Calculated properties

amorphous SiO2 with 4.1 OH per nm², band of the antisymmetric Si-O stretch of O bonded to two Si (the lower in wavenumber of 2 such; one mode per cell) at the reacting site after the step O-H* + O-SiMe2(NMe2)* → (O)2SiMe2* + HNMe2 (earlier: SiMe2(NMe2)2 binds at O-H and loses NMe2 as HNMe2), 1.5 nm² cell by DFT-PBEsol (remark: one small patch, and a learned potential made the glass; the product may have lower forms) → average interatomic distance in the bonds that stretch 1.662 Å
hydroxylated α-Al2O3(0001), with 15.3 bridging OH per nm², band of the C-H stretch of CH bonded to two C and Ru (the higher in wavenumber of 2 such; one mode per cell) at the reacting site after the step Ru(chd)(CO)3 → Ru(chd)(CO)2* + CO (chd = 1,3-cyclohexadiene), 1.4 nm² cell by r2SCAN+rVV10 (remark: the product may have lower forms) → average interatomic distance in the bonds that stretch 1.086 Å, Cartesian interatomic force constant along the bond 32.4 eV/Å²
pristine Mo(110), band of the symmetric Mo-C stretch of CH2 bonded to C and two Mo (mixed with the skeletal bend at CH2 bonded to C and three Mo; one mode per cell) at the reacting site after the step Et* → CH2=CH2* + H* (earlier: Et is adsorbed alone), 1.1 nm² per periodic cell by r2SCAN+rVV10 (remark: the product may have lower forms) → average interatomic distance in the bonds that stretch 2.210 Å, Cartesian interatomic force constant along the bond 6.8 eV/Å², portion of the band attributable to the stated motion 56 %
amorphous InGaZnO4 surface with 6.9 OH groups per nm², band of the O-H stretch of OH bonded to two Zn (mixed with the O-H stretch of OH bonded to Ga and In; one mode per cell) at the reacting site after the step O-H* + O-SiH3* → (O)2SiH2* + H2 (earlier: SiH3(NiPr2) binds at O-H and loses NiPr2 as HNiPr2), 1.2 nm² per periodic cell by rev-vdW-DF2 (remark: one small patch, and a learned potential made the glass; the product may have lower forms) → average interatomic distance in the bonds that stretch 0.975 Å
bare β-Si3N4(0001), band of the C-H stretch of CH3 bonded to Si (the lower in wavenumber of 2 such; one mode per cell) at the reacting site after the step SiMe3(NMe2) → SiMe3* + NMe2*, 1.5 nm² cell by DFT-PBEsol (remark: the product may have lower forms) → average interatomic distance in the bonds that stretch 1.108 Å
pristine W(110), band of the C-O stretch of O bonded to C and W (mixed with the antisymmetric deformation of CH3 bonded to C; the higher in wavenumber of 2 such; one mode per cell) at the reacting site after the step Ru(dmbd)(CO)3 → Ru(dmbd)(CO)2* + CO* (dmbd = 2,3-dimethylbutadiene), 1.1 nm² per periodic cell by r2SCAN+rVV10 (remark: the product may have lower forms) → average interatomic distance in the bonds that stretch 1.252 Å, Cartesian interatomic force constant along the bond 47.4 eV/Å², portion of the band attributable to the stated motion 58 %
otherwise H-terminated Si(001)-2×1, band of the antisymmetric C-H stretch of CH3 bonded to Si (2 modes per cell) at the reacting site after the step SiH3CH3(g) → SiH3* + CH3* (at the two atoms of one dimer (bare Si and bare Si)), 2.4 nm² per periodic cell by DFT-PBEsol (remark: the product may have lower forms) → average interatomic distance in the bonds that stretch 1.102 Å
hydroxylated monoclinic ZrO2(001), with 7.5 bridging OH per nm², band of the O-H stretch of OH bonded to two Zr (4 modes per cell) at the reacting site before the step O-H* + HfCl4 → O-HfCl3* + HCl, 1.1 nm² cell by r2SCAN+rVV10 → average interatomic distance in the bonds that stretch 0.961 Å, Cartesian interatomic force constant along the bond 49.5 eV/Å²
pristine Ru(0001), band of the antisymmetric C-H stretch of CH3 bonded to three Ru (2 modes per cell) at the reacting site before the step Me* → CH2* + H* (earlier: Me is adsorbed alone), 1.0 nm² per periodic cell by DFT-PBEsol → average interatomic distance in the bonds that stretch 1.134 Å